DFT-PBE gives DyBi2O4Cl [P4/mmm, #123] a largest on-site spin moment of 4.830 Bohr magnetons.
MACE-MPA-0 (machine-learned potential) predicts that CaPb5SnGeO2 [Amm2, #38] (remark: without LO-TO splitting) has a maximum zone-center phonon frequency (no LO-TO splitting) of 391 1/cm.
DFT-PBE predicts that ordered Zr0.5Ti0.5Si [Pmn2_1, #31] (-1.6% biaxial strain in the (001) plane) has an electronic DOS in a window of about ±0.2 eV centered on the Fermi energy of 0.309 states/eV per atom, a ΔE vs. the undeformed cell of 8.738 meV atom⁻¹ and an avg. in-plane stress (+ = tension) of -5.299 GPa.
DFT-PBEsol gives NiY2O4 [I4/mmm, #139] (remark: doubtful) a formation enthalpy of -2.67 eV per atom.